First-principles data

1. reaction Ru(cyclo[CCHCHCHCH])(Cp)* → Ru(Cp)* + cyclo[CCHCHCHCH]* on Ru(10-11): rev-vdW-DF2 (remark: this method puts whole depositions too far uphill) reaction energy (each species adsorbed separately) -0.05 eV
2. gaseous YCp3(py), py: pyridine: PBE0-D3(BJ) shortest Y-C distance (centre to ligand) 2.678 Å, longest Y-C distance (centre to ligand) 2.748 Å, Y-N distance (centre to ligand) 2.584 Å, intrinsic atomic orbital charge on the central Y 1.19 e, Bader charge on the central Y 1.97 e
3. SiOCH, modeled as methylated amorphous SiO2 with 2.8 Si-CH3 and 1.4 OH per nm², reaction O-H* + Ru(cymene)(chd) → O-Ru(chd)(cymene·H)* (Ru(cymene)(chd) = (1,3-cyclohexadiene)(p-cymene)ruthenium), 1.45 nm² cell, gas at 10 Pa: transition-state theory on rev-vdW-DF2//r2SCAN+rVV10 (remark: this method missed its lab check on sticking probabilities; a lower path may exist; one patch of a glass that a learned potential made; the slab may have a lower form; with estimated vibrations) log10 of the rate constant of the reaction from the adsorbed state in s⁻¹ (250 °C) -2.4
4. acid hydrolysis of the Si–N bond in the silicon nitride cluster model Si(NH2)(OH)2-N(SiH3)2 by H3O⁺ in aqueous solution, 3 further explicit waters, etchant at 1 mol/L, associative path: LC-ωPBE-D3(BJ)/SMD//B3LYP-D4 (remark: this method missed its lab check; ωB97M-V's Si-N barriers are far below those from measured etch rates) Gibbs energy barrier at 25 °C (largest rise from the reactants or any minimum reached first) 31.5 kJ/mol, log10 of the Eyring rate per bond in s⁻¹ (25 °C, 1 mol/L of etchant) 7.3
5. non-crystalline InGaZnO4, O atom (neighbours Ga at 1.81 Å (which has 4 O), In at 2.06 Å (5 O), In at 2.14 Å (5 O); 2.72 Å from the defect) at interstitial H (charge -1; as H on metal; nearest metals In at 1.8 Å, In at 2.0 Å, Ga at 3.0 Å, Ga at 3.0 Å and In at 3.1 Å): HSE06 on r2SCAN geometries (remark: such values missed their lab check; a learned potential made the glass; usually not the lowest form at this charge; includes a lasting rearrangement of the glass) quadrupole coupling C_Q of ¹⁷O 6.31 MHz, field-gradient asymmetry η 0.49
6. Br-substituted 2H-MoS2 (P63/mmc, 6.25% of the S sublattice, 2.3×10²¹ dopants/cm³), bulk layered crystal, periodic array of neutral dopants, at the undoped r2SCAN+rVV10 lattice, no spin-orbit coupling: LAK on r2SCAN+rVV10 geometries (remark: not checked against measurements; its carriers are neither clearly free nor bound) shift of the valence band edge on doping (aligned at the host's cores) -0.049 eV, spectral weight kept by the valence band edge 96 %, share of the valence band edge on Br 0.4 %, spin splitting of the valence band edge (minority minus majority) 0.082 eV
7. bare RuAl(110), surface Al atom (bonded to 6 Ru and 4 Al, and to Si of the adsorbate; 0.1 Å below the adsorbate-free surface's top heavy atom) beside reacted SiMeCl3 (split into CH3Si (on Al and Ru) and 3 × Cl (on Al and Ru)), coverage 1.00 per nm²: PBEsol ΔSCF on r2SCAN+rVV10 geometries (remark: its lab check passed, but had no case like this; other products may be lower) core-level Al 2p3/2 binding-energy shift (relative to the substrate's own line) 0.34 eV
8. atomic Br adsorbed on Si-terminated hexagonal MoSi2(10-11): r2SCAN+rVV10//rev-vdW-DF2 (remark: the same calculation in rev-vdW-DF2 missed its lab check on binding energies; the surface itself rearranges) harmonic free energy of adsorption at 10 Pa (200 °C) -2.27 eV, harmonic free energy of adsorption at 10 Pa (300 °C) -2.06 eV, harmonic free energy of adsorption at 10 Pa (400 °C) -1.85 eV
9. Ti_4 on clean TiC(100), lowest form found, unreacted with the surface: r2SCAN+rVV10 (remark: this method missed its lab check; rests on an intact structure that is metastable against reacting with the surface) binding energy per atom against isolated adatoms (positive if bound) 0.35 eV, energy to detach one atom as an isolated adatom 0.54 eV, energy per atom relative to the bulk metal 0.74 eV, binding energy per atom against free atoms (positive if bound) 4.13 eV, energy to split into adsorbed clusters of 2 and 2 atoms 0.93 eV
10. gas-phase formation of SnH(CH3)3 and AlH2(CH3) from Sn(CH3)4 and AlH3 via ligand exchange: PW6B95-D3(BJ)//ωB97X-D3(BJ) (remark: not checked against measurements) activation enthalpy at 298 K (from separated reactants, singlet path) 11.2 kJ/mol
11. the aqueous cleavage of the Si-Cl bond of Si(OSiH3)(OH)2-Cl (a cluster model of SiO2 with leftover Cl) by F⁻, 3 further explicit waters, etchant at 1 mol/L, associative path: ωB97M-V/SMD//B3LYP-D4 (remark: this method missed its lab check) electronic energy of the reactant complex relative to the separated reactants -66.1 kJ/mol, electronic energy of the first transition state relative to the separated reactants (Si-F forms) -51.1 kJ/mol, electronic energy of the intermediate relative to the separated reactants (adduct) -89.8 kJ/mol, electronic energy of the second transition state relative to the separated reactants (Si-Cl breaks) -87.3 kJ/mol, electronic energy of the product complex relative to the separated reactants -144.1 kJ/mol
12. polar orthorhombic (Pca21) Hf0.5Zr0.5O2 with Sc on 6.25% of the cation sites and compensating vacancies on 1.56% of the O sites, (111) film at +1% biaxial strain, one quasi-random Hf15Zr15Sc2O63 cell, uniform polarization reversal with the polar and spacer layers swapping roles: LDA (remark: not checked against measurements) switching barrier 41.8 meV per formula unit, energy of the reversed state relative to the start, with the dopants left in place 11.1 meV per formula unit, spontaneous polarization (half the charge switched along c) 50.3 μC/cm²
13. reaction HCl* → Cl* + H* on Al/Ni-terminated NiAl(110) precovered with 8.5 O per nm², 0.94 nm² cell: rev-vdW-DF2 (remark: this method missed its lab check on clean surfaces' barriers; the barrier may be too high, as the path starts above the reactants' lowest state; the surface itself rearranges; the layer rearranges into a higher form than its reference, and a lower one may exist) activation barrier from the adsorbed reactant 0.72 eV, energy of the transition state relative to the gas-phase reactant 0.45 eV, energy of the transition state less that on the clean surface, both relative to the gas 0.54 eV
14. tetragonal PdCd [#123]: PBEsol (remark: not checked against measurements) Fermi surface area summed over both spins 26.2 Å⁻², mean Fermi velocity 11.8 ×10⁵ m/s, density of states at the Fermi level 0.235 states/(eV atom)
15. gas-phase electron-impact dissociative ionization SnF4(PH3) + e⁻ → F⁺ + SnF3(PH3) + 2e⁻: ωB97M-V//ωB97X-D3(BJ) (remark: not checked against measurements) thermochemical threshold energy at 0 K 22.10 eV
16. Si42C10O64 model of amorphous silicon oxycarbide containing 9 at.% carbon and no hydrogen, reaction Si-C + NH3 → Si-NH2 + H-C of one molecule with one Si-C bond, at one 1.97 Å bond picked as typical, with the attacked Si bonded to 3 O and 1 C, and the leaving C to 4 Si at angles of 100°, 110° and 111° to the bond: r2SCAN+rVV10 (remark: barely checked against measurements; the glass is a bond-switching model; probably about 0.2 eV too low, to judge by coupled cluster on molecules) transition-state energy (relative to the free gas and the empty glass) 3.33 eV
17. monoclinic HfO2, C substitutional on Hf, charge -4, C relaxed off the site, like an interstitial beside a vacancy: r2SCAN distance from C to O (the 5th nearest O among the neighbors of C and of its starting site) 3.52 Å, stretching force constant between C and O (the 5th nearest O among the neighbors of C and of its starting site) -0.5 eV/Å², distance from C to O (the 6th nearest O among the neighbors of C and of its starting site) 4.22 Å, stretching force constant between C and O (the 6th nearest O among the neighbors of C and of its starting site) 0.0 eV/Å², distance from C to O (the 7th nearest O among the neighbors of C and of its starting site) 4.52 Å, stretching force constant between C and O (the 7th nearest O among the neighbors of C and of its starting site) -0.1 eV/Å²
18. gas-phase reaction [BiF3]2 → 2 BiF3: r2SCAN-D4//PBE0-D3(BJ) (remark: not checked against measurements) dissociation enthalpy at 298 K 77.4 kJ/mol
19. a-Si3N4 with 4.3 NH2/nm² and 4.3 NH/nm², TiCl4 adsorbed on a full inhibitor layer of acetic acid (bound by AcOH + NH2* → C2H3O2* + NH3; 4.3 per nm²), less one molecule per cell,, 1.16 nm² cell: r2SCAN+rVV10 (remark: one patch of a glass that a learned potential made; the slab has a lower form) shortest distance from the molecule's Cl to the surface's H 2.25 Å, shortest distance from the molecule's Ti to the surface's N 2.27 Å, shortest distance from the molecule's Ti to an inhibitor's O 2.06 Å, height of the precursor's Ti above the undisturbed layer's top heavy atom -0.6 Å, net Bader charge of the adsorbed molecule -0.17 e
20. bare (10-10)-oriented wurtzite ZnO surface, etch step COF2(g) → COF (on 1 O and 1 Zn) + F (on 2 Zn) (COF2 breaking its C-F bond), 1.34 nm² cell: r2SCAN+rVV10 (remark: not checked against measurements; the path starts from an adduct) adsorption energy before reaction (negative if bound) -1.49 eV
21. Σ35 (513)[11-2] symmetric tilt grain boundary in rock-salt ZrN: r2SCAN radius of the largest interstitial hole, to the nearest nucleus 2.26 Å
22. short-circuited TiB2(0001)/AlN(0001)/TiB2(0001) capacitor with a wurtzite film and B-terminated electrodes, 8 cation planes thick, AlB2-type TiB2 strained to fit the film, abrupt single-domain model: PBEsol with a finer k-mesh on r2SCAN+rVV10 geometries (remark: the same calculation in HSE06 missed its lab check) electron barrier (interface that the polarization points away from) 1.65 eV, electron barrier (interface that the polarization points toward) 2.88 eV, hole barrier (interface that the polarization points away from) 2.60 eV, hole barrier (interface that the polarization points toward) 1.38 eV
23. Cu [Fm-3m], Ag-C pair (Ag on Cu's site and interstitial C), 108-site supercell: r2SCAN (remark: not checked against measurements) binding energy (of the most stable configuration found, positive if they attract) 0.090 eV
24. single Au atom on free-standing graphene with a divacancy whose rim is decorated with one H on each of its 4 atoms: RPBE on r2SCAN+rVV10 geometries (remark: the same calculation in r2SCAN+rVV10 missed its lab check) binding energy (at its deepest site, against the free atom, positive if bound) 0.36 eV, energy relative to the free atom (at the transition state for passing through) 2.02 eV, energy relative to an adatom on the pristine sheet (at its deepest site) -0.57 eV, energy relative to an adatom on the pristine sheet (at the transition state for passing through) 1.81 eV
25. aqueous-phase scission of the silicon–germanium bond in Si(GeH3)2F-GeH3 (a molecular model for SiGe) by the F⁻ ion, 3 further explicit waters, etchant at 1 mol/L, associative path: ωB97M-V/SMD//B3LYP-D4 (remark: this method missed its lab check; ωB97M-V's barriers for Ge and SiGe are far above those from measured etch rates) Gibbs energy barrier at 25 °C (largest rise from the reactants or any minimum reached first) 51.6 kJ/mol, log10 of the Eyring rate per bond in s⁻¹ (25 °C, 1 mol/L of etchant) 3.8, log10 of the second-order Eyring rate constant per bond in L mol⁻¹ s⁻¹ (25 °C, dilute limit) 3.8
26. SiO2/Si(111) interface, Si dangling bond (backed by three Si, a centre of the Pb family) (charge -1; 0.3 Å into the Si from the interface; nearest its centre are Si at 0.0 Å, Si at 2.4 Å and Si at 2.4 Å) in a stack: PBEsol on HSE06 geometries (remark: atoms' shifts narrowly missed their lab check; one small model of the interface) initial-state Si 2p binding-energy shift caused by the defect (one atom 0.0 Å from the defect's centre) -1.07 eV, initial-state Si 2p binding-energy shift caused by the defect (mean over 3 atoms 2.4 Å from the defect's centre) -0.50 eV, initial-state Si 2p binding-energy shift caused by the defect (one atom 3.7 Å from the defect's centre) -0.39 eV, initial-state O 1s binding-energy shift caused by the defect (one atom 3.7 Å from the defect's centre) -0.37 eV, initial-state Si 2p binding-energy shift caused by the defect (mean over 3 atoms 3.8 Å from the defect's centre) -0.39 eV, initial-state Si 2p binding-energy shift caused by the defect (mean over 2 atoms 3.9 Å from the defect's centre) -0.38 eV
27. polar orthorhombic (Pca21) Hf0.5Zr0.5O2 with Mg on 3.12% of the cation sites and compensating vacancies on 1.56% of the O sites, (111) film at +1% biaxial strain, one quasi-random Zr16Hf15MgO63 cell, single domain, axis 1 the long one and 3 along the polarization as counted from fluorite: PBEsol (remark: not checked against measurements) elastic constant C44 77 GPa, elastic constant C55 71 GPa, elastic constant C66 108 GPa
28. MoF* + * → Mo* + F* on Si-terminated Mo3Si(110), with * a surface site: r2SCAN+rVV10//rev-vdW-DF2 (remark: the same calculation in rev-vdW-DF2 missed its lab check; the saddle has no imaginary mode on a rigid slab; an earlier saddle may be higher) activation barrier from the adsorbed reactant 1.11 eV
29. dissociative electron attachment to gas-phase IrFCl yielding IrCl⁻ + F: r2SCAN-D4//ωB97X-D3(BJ) (remark: not checked against measurements; a ground state's spin is unsure) thermochemical threshold energy at 0 K 2.93 eV
30. an extra Tl atom in amorphous InGaZnO4, charge +3, Fermi level at mid-gap, mean over cells' lowest sites: PBEsol on r2SCAN geometries (remark: not checked against measurements; a learned potential made the glass) solution energy (against bulk Tl) -0.83 eV, solution energy (against a free Tl atom) -3.21 eV
31. gas-phase reaction B(NH2)2(NMe2) → B(NH2)(NMe2) + NH2: ωB97M(2)//PBE0-D3(BJ) (remark: not checked against measurements) bond dissociation enthalpy at 298 K 518.5 kJ/mol
32. reaction Al(CH3)ClF* → Al(CH3)F* + Cl* on γ-TiAl(110): non-spin-polarized r2SCAN+rVV10//rev-vdW-DF2 (remark: the same calculation in rev-vdW-DF2 missed its lab check; these minima needn't be the lowest) forward barrier from the local minimum just before the transition state 0.303 eV, reverse barrier from the local minimum just after the transition state 0.050 eV